{"formula": "the aqueous equilibrium [As(C2H4NO2)(OH)2] + C2H5NO2 ⇌ [As(C2H4NO2)2(OH)] + H2O", "case": "ligand, in any protonation state: glycinate", "xc": "ωB97M-V/C-PCM//B3LYP-D4 with no outer waters", "remark": "not checked against measurements, and ωB97M-V/SMD's mean absolute error on binding constants is 9.3 log units", "log K at 25 °C": -1.5}
{"formula": "loss of one H atom from adsorbed IrH(PF3)4 to the Ir(111) surface, leaving Ir(PF3)4* and H*, at a nitrogen precoverage of 3.7 atoms per nm²", "case": "A = 1.61 nm²", "xc": "rev-vdW-DF2", "remark": "this method missed its lab check on clean surfaces' barriers; the barrier may be too low, as DFT didn't follow the whole path; any barrier to entering the layer is left out", "TS energy vs. gas-phase reactant [eV]": -0.15}
{"formula": "zinc-blende ZnS(110) at 1 ML H2S (one per top Zn), a third of it split into SH and H", "case": "C atom (in C2H5Zn; bonded to 2 H, C and Zn) of the adsorbed product of the step S-H* + ZnEt2 → S-ZnEt* + C2H6, coverage = 0.82/nm2", "xc": "r2SCAN ΔSCF on r2SCAN+rVV10 geometries", "remark": "not checked against measurements; the surface is metastable, as it has a lower form; the product may have lower forms", "CLS of C 1s relative to C bonded to 2 H, C and Zn in diethylzinc vapour [eV]": -1.99, "C 1s CLS initial-state part vs C with 2 H, C and Zn neighbours in gaseous DEZn [eV]": -0.59, "final-state (screening) part of the C 1s shift (relative to C bonded to 2 H, C and Zn in gaseous ZnEt2) [eV]": -1.40}
{"formula": "the reaction (CH3)2NNH2* → CH3N(CH2)NH2* + H* on Rh(111) precovered with 1.3 hfac per nm²", "case": "1.57 nm² cell, hfac: hexafluoroacetylacetonate", "xc": "harmonic transition-state theory on RPBE//rev-vdW-DF2", "remark": "may be too fast, as any rise to the separated fragments isn't counted", "log10 of the rate constant of the forward reaction in s⁻¹ at 200 °C": 3.4, "log10 of the rate constant of the forward reaction in s⁻¹ at 300 °C": 5.0, "log10 of the rate constant of the forward reaction in s⁻¹ at 400 °C": 6.2}
{"formula": "low-density amorphous form of SiO2", "case": "reaction Si-O + HCl → Si-Cl + H-O of one molecule with one Si-O bond, representative scissile bond of 1.62 Å, attacked Si center 4-fold coordinated by O, departing O 2-fold by Si with a bond angle of 129°", "xc": "transition-state theory on r2SCAN+rVV10", "remark": "not checked against measurements; the glass is a bond-switching model; no tunnelling or back reaction", "base-10 logarithm of the ZPE-inclusive rate prefactor in s⁻¹ at 25 °C": 10.7, "log10 rate coefficient (s⁻¹, molecule already at the bond, 400 °C)": -2.8, "base-10 logarithm of the per-bond reaction rate in s⁻¹ under equilibrium with the gas phase (p = 1 bar, T = 400 °C)": -7.3, "base-10 logarithm of the ZPE-inclusive rate prefactor in s⁻¹ at 400 °C": 11.1, "log10 rate coefficient (s⁻¹, molecule already at the bond, 900 °C)": 3.2, "base-10 logarithm of the per-bond reaction rate in s⁻¹ under equilibrium with the gas phase (p = 1 bar, T = 900 °C)": -1.8}
{"formula": "metal-insulator-metal stack (amorphous ZrO2, TiN(001) electrodes, O excess of 5.2 atoms/nm²)", "case": "N atom (bonded to 6 Ti at 2.07 to 2.15 Å; 3.0 Å from the defect's centre; 2.2 Å into the electrode from the electrode's other outer plane) at O on N's site (4.3 Å into the electrode from the electrode's outer plane) in a stack", "xc": "r2SCAN", "remark": "one small model of the interface", "Bader atomic charge QB(N) in the electronic ground state [e]": -1.83}
{"formula": "monoclinic hafnium oxide", "case": "La–H defect pair (La_Hf–H_i), charge 0, C1 symmetry, local vibrational mode: the highest of 2, mainly a stretch of O-H", "xc": "HSE06 at r2SCAN's lattice", "harmonic wavenumber [1/cm]": 3622}
{"formula": "amorphous In-Zn oxide (In:Zn = 1:3)", "case": "O atom (bonded to 1 In and 3 Zn; 2.67 Å from the defect) at an O vacancy holding one H (charge -1; as H on metal; the missing O was bonded to 1 In and 3 Zn; nearest metals Zn at 1.9 Å, Zn at 2.0 Å, Zn at 2.1 Å, In at 2.2 Å and Zn at 3.1 Å)", "xc": "LAK on r2SCAN geometries", "remark": "such values missed their lab check; a learned potential made the glass; it may ionize in a larger cell; metals trap two of the electrons, and in HSE06 such forms are almost never as stable as charge +1", "oxygen-17 quadrupolar coupling C_Q [MHz]": 2.91}
{"formula": "Al- and H-doped o-Hf0.5Zr0.5O2 (Pca2₁), Al on 3.12% of cation sites and H on 1.56% of anion sites", "case": "σ = 0, Zr16Hf15AlO63H SQS (one configuration), homogeneous P reversal through Pbcm, O anions traversing the metal planes", "xc": "LDA", "remark": "not checked against measurements", "polarisation switching barrier [meV per formula unit]": 141.7, "reaction energy of polarization switching, E_final − E_initial, without dopant rearrangement [meV per formula unit]": 18.5, "switched charge density along c divided by two (Ps) [μC cm⁻²]": 68.9}
{"formula": "bilayer of GaSe-type In2SSe (S-In-In-Se from the bottom) in AbbA CaaC stacking", "case": "sites labeled bottom to top, uppercase for anions and lowercase for cations", "xc": "r2SCAN+rVV10", "spacing of the atomic planes bounding the van der Waals gap [Å]": 3.082, "in-plane rigid-layer mode frequency [1/cm]": 13.5, "wavenumber of the rigid-layer breathing mode [1/cm]": 24.4}
{"formula": "an α-In2Se3-type monolayer of Ga2SSe2 (Se-Ga-S-Ga-Se from the bottom)", "case": "in a form with sixfold metals and the middle anion centred (AbCaB), on its own relaxed lattice", "xc": "LDA", "remark": "not checked against measurements", "total energy minus that of the polar structure [meV per 5-atom cell]": 423.63}
{"formula": "cubic ordered Ga0.875Al0.125As", "sg": "F-43m", "case": "Ti at an interstitial site (Ti_i), ordered phase of the alloy", "xc": "DD-RSH-CAM", "remark": "a lower state may be missing; a further charge may be stable; this method missed its lab check", "most positive stable charge state [e]": 2, "lower end of the stable charge-state range [e]": 0.00}
{"formula": "rutile germanium dioxide", "sg": "P4_2/mnm", "case": "substitutional Cd impurity at the Ge site (CdGe), total magnetic moment 2 μB for q = 0 and 1 μB for q = -1", "xc": "HSE06", "remark": "such values missed their lab check", "reorganization energy in charge state 0, from the optimized geometry of charge state -1 [eV]": 0.68, "SHR in charge state 0, from the geometry of charge state -1": 9.4, "ħω_eff, charge state q = 0, along the 0/-1 configuration coordinate [meV]": 60, "reorganization energy in charge state -1, from the optimized geometry of charge state 0 [eV]": 0.72, "SHR in charge state -1, from the geometry of charge state 0": 9.7, "ħω_eff, charge state q = -1, along the 0/-1 configuration coordinate [meV]": 65}
{"formula": "Ir_i in amorphous Sc2O3", "case": "+3 charge state, Fermi level at the middle of the gap, averaged over supercells using the most stable site in each", "xc": "PBEsol on r2SCAN geometries", "remark": "not checked against measurements; a learned potential made the glass", "solution energy with respect to elemental bulk Ir [eV]": 3.48, "solution energy relative to a free Ir atom [eV]": -4.89}
{"formula": "gaseous SbMe2(OiPr)", "case": "name: isopropoxodimethylantimony", "xc": "CCSD(T)//ωB97X-D3(BJ)", "remark": "not checked against measurements; the ion is at best metastable", "adiabatic electron affinity EA_ad [eV]": -0.18, "negative-ion vertical detachment energy [eV]": 0.44}
{"formula": "Rh at the coincidence interface of Cu(111) with β-Si3N4(0001)", "case": "substituting on the most compressed Cu site, one solute atom per 0.50 nm², matched at 9:1 surface cells, rotated by 0°, Si3N4 strained by -0.3% and -0.3%", "xc": "r2SCAN", "remark": "not checked against measurements; an idealized interface, with no sites tried inside the Si3N4", "energy of the segregated solute minus that of the solute on a substitutional site in bulk Cu [eV]": -0.04}
{"formula": "Cl-Ge(100)(2×1) with one Ge-Cl bond on each dimer atom", "case": "recoil ejection of Cl from the surface, single trajectory, 4.607 eV given to the Cl on top of the slab (1 Cl-Ge bond to the surface), directed 25° off the outward normal along a random unobstructed azimuth, 1.28 nm² lateral cell, 0 K", "xc": "r2SCAN molecular dynamics", "F_restoring on Cl at t = 12.36 fs [eV/Å]": 2.44, "F_restoring on Cl at t = 27.53 fs [eV/Å]": 2.04, "F_restoring on Cl at t = 46.31 fs [eV/Å]": 1.40, "F_restoring on Cl at t = 73.13 fs [eV/Å]": 0.47, "F_restoring on Cl at t = 108.07 fs [eV/Å]": 0.14}
{"formula": "reaction Ti(CH3)(Cp)* → Ti(CH3)* + (Cp)* on Si/Ti-terminated C54-TiSi2(131) (axes a < b < c)", "xc": "harmonic transition-state theory on RPBE//rev-vdW-DF2", "remark": "the saddle has no imaginary mode on a rigid slab; the surface itself rearranges; the barrier may be too low, as DFT didn't follow the whole path; a much lower path may exist; DFT didn't follow the whole path", "log10 of the rate constant of the forward reaction in s⁻¹ at 200 °C": -8.5, "log10 of the rate constant of the forward reaction in s⁻¹ at 300 °C": -4.8, "log10 of the rate constant of the forward reaction in s⁻¹ at 400 °C": -2.2, "log10 of the reverse reaction rate per site in s⁻¹ at unit coverages and 300 °C": 2.9}
{"formula": "non-crystalline InGaZnO4 formed by cooling at 270 kelvin per picosecond", "case": "In atom (with a share of the trapped electrons; neighbours O at 2.10, 2.13, 2.26 and 2.47 Å; nearest metal In at 2.75 Å; 2.95 Å from the defect) at interstitial H (charge -1; as a hydroxyl; nearest metals Zn at 2.3 Å, Zn at 2.4 Å, In at 3.0 Å, Ga at 3.0 Å and In at 3.0 Å)", "xc": "LAK ΔSCF on r2SCAN geometries", "remark": "not checked against measurements; a learned potential made the glass; metals trap two of the electrons, and in HSE06 such forms are almost never as stable as charge +1; without the cell's charged background, about 0.2 eV higher per unit of positive charge", "In 3d core-level binding energy shift relative to the In average in the defect-free film [eV]": -0.41}
{"formula": "H at the Σ9 (114)[1-10] symmetric tilt grain boundary in bcc W", "case": "interstitial site, solute coverage 1.17 atoms/nm²", "xc": "PBEsol with spin–orbit coupling + Landauer transport", "remark": "the same calculation in r2SCAN missed its lab check on pure metals' clean boundaries; may not be converged", "ΔRA relative to the clean boundary [fΩ m²]": -0.030, "RA product [fΩ m²]": 1.57, "mean reflection coefficient for electrons [%]": 55.9, "specific Landauer conductance (per unit area) [×10¹⁵ S/m²]": 0.3556}
{"formula": "hexagonal vanadium aluminum carbide", "sg": "P6_3/mmc", "case": "vacancy-mediated Os diffusion, Al-site substitutional–vacancy pair, vacancy also on the Al site", "xc": "RPBE on r2SCAN geometries", "remark": "not checked against measurements; activation energies built on it missed their lab check", "migration energy in the (001) plane [eV]": 1.24, "E_saddle,max (solute hops) − E_min (solute–vacancy pair) [eV]": 1.24}
{"formula": "loss of one N atom from adsorbed N2O to the Ru(0001) surface, leaving NO* and N*, at a CO precoverage of 9.8 per nm²", "case": "A = 1.02 nm²", "xc": "harmonic transition-state theory on RPBE//rev-vdW-DF2", "remark": "the barrier may be too high, as the path starts above the reactants' lowest state", "log10 of the reverse reaction rate per site in s⁻¹ at unit coverages and 300 °C": -2.6, "decadic logarithm of the reactive sticking coefficient at 300 °C in the absence of blocking by the layer": -10.0}
{"formula": "elementary step *CH3CH2CH2C → *CH3CH2CHC + *H on tetragonal-phase MoSi2(110) with mixed Mo/Si termination", "xc": "RPBE//rev-vdW-DF2", "forward activation barrier from the adsorbed reactant [eV]": 0.56}
{"formula": "amorphous In-Ga-Zn oxide (In:Ga:Zn = 1:1:2)", "case": "O atom (bonded to 4 Zn; 3.82 Å from the defect) at an O vacancy (charge 0; the missing O was bonded to 2 Ga and 1 Zn; nearest metals Zn at 1.5 Å, Ga at 1.8 Å, Ga at 2.1 Å, Zn at 3.1 Å and Zn at 3.3 Å)", "xc": "LAK on r2SCAN geometries", "remark": "such values missed their lab check; a learned potential made the glass; includes a lasting rearrangement of the glass", "oxygen-17 quadrupolar coupling C_Q [MHz]": -2.58}
{"formula": "c-silicon", "case": "Sn–Co defect pair (Sn_Si–Co_i), charge +1, spin 1, about C2v symmetry, nucleus: Si with 4 Si at 2.35 to 2.39 Å and 1 Co at 2.40 Å, 2.4 Å from the atom with the most spin, mean of 2 alike", "xc": "HSE06", "site spin magnetisation (Voronoi-cell integration) [electrons]": 0.034, "net s-electron spin within the atom's projector augmented-wave sphere [electrons]": 0.002, "l = 1 component of the spin population in the atom's PAW sphere [electrons]": 0.020, "atomic d spin population ρd (PAW sphere) [electrons]": -0.003}
{"formula": "α-alumina", "case": "C–vacancy defect pair (CO–VO), total magnetic moment 1 μB for q = +3 and 0 μB for q = +2", "xc": "DD-r2SCAN", "remark": "it has rearranged away from the named sites; one charge is never the lowest (negative U); such values missed their lab check", "PL band width W(0 K) for electron capture by the +3 state [eV]": 0.82, "emission FWHM at 0 K for hole capture in charge state +2 [eV]": 0.77}
{"formula": "gaseous Ir(MeCp)", "case": "name: (methylcyclopentadienyl)iridium", "xc": "binary-encounter-Bethe (BEB) theory on G0W0 levels//ωB97X-D3(BJ)", "remark": "not checked against measurements", "Maxwellian EII rate coefficient at kT_e = 2 eV [m³/s]": 2.6e-15, "Maxwellian EII rate coefficient at kT_e = 3 eV [m³/s]": 1.3e-14, "Maxwellian EII rate coefficient at kT_e = 5 eV [m³/s]": 5.4e-14, "Maxwellian EII rate coefficient at kT_e = 10 eV [m³/s]": 2.1e-13}
{"formula": "amorphous In-Ga-Zn oxide (In:Ga:Zn = 2:3:1)", "case": "Ga atom (bonded to 4 O; 3.54 Å from the defect) at an O vacancy holding two H (charge +2; as one H on metal and a hydroxyl; the missing O was bonded to 2 In and 2 Ga; nearest metals Ga at 1.9 Å, Ga at 2.4 Å, In at 2.5 Å, In at 3.0 Å and In at 3.4 Å)", "xc": "r2SCAN", "remark": "not checked against measurements; a learned potential made the glass; without the cell's charged background, about 0.2 eV higher per unit of positive charge; with the core hole its sign may differ", "initial-state ΔBE(Ga 1s) vs. the Ga mean in the defect-free film [eV]": 0.36, "Ga 1s BE shift (initial state only, same atom, defective minus pristine) [eV]": 0.04}
{"formula": "zinc-blende indium phosphide", "sg": "F-43m", "case": "antisite In on the P sublattice (InP), total magnetic moment 3 μB for q = +1 and 2 μB for q = 0", "xc": "HISS", "remark": "such values missed their lab check", "PL band width W(0 K) for electron capture by the +1 state [eV]": 0.17, "emission FWHM at 0 K for hole capture in charge state 0 [eV]": 0.16}
{"formula": "amorphous phase of In-Ga-Zn-O with 4:2:3 cation stoichiometry", "case": "H atom (neighbours In at 2.08 Å (which has 4 O), In at 2.13 Å (5 O), In at 2.15 Å (5 O); nearest O at 2.58 and 2.73 Å) at an O vacancy holding one H (charge 0; as H on metal; the missing O was bonded to 3 In; nearest metals In at 2.0 Å, In at 2.0 Å, In at 2.3 Å, Zn at 2.8 Å and Zn at 3.0 Å)", "xc": "r2SCAN", "remark": "a learned potential made the glass; it may ionize in a larger cell; this form is never the stable one in HSE06", "s-channel spin population in the atom's projector augmented-wave sphere [electrons]": 0.037}
{"formula": "gaseous TiF4(SMe2)", "case": "name: (dimethyl sulfide)tetrafluorotitanium", "xc": "binary-encounter-Bethe (BEB) theory on G0W0 levels//ωB97X-D3(BJ)", "remark": "not checked against measurements", "maximum of the total ionization cross section σ_ion(E) for electron collisions [Å²]": 17.1, "electron energy at the ionization cross section maximum [eV]": 92}
{"formula": "cubic gallium arsenide", "sg": "F-43m", "case": "Ga vacancy in the core of a perfect screw dislocation, Burgers vector 1/2⟨110⟩, line along ⟨110⟩, core structure: glide set, reconstructed with a double period, one defect per 16.0 Å of line", "xc": "HSE06 on r2SCAN geometries", "remark": "the same calculation in r2SCAN missed its lab check in Si; may include the metastable core's own relaxation", "binding energy to the dislocation (positive = attractive) at a Fermi level 0.17 eV above the VBM [eV]": 2.00, "binding energy to the dislocation (positive = attractive) at a Fermi level 1.16 eV above the VBM [eV]": 1.05}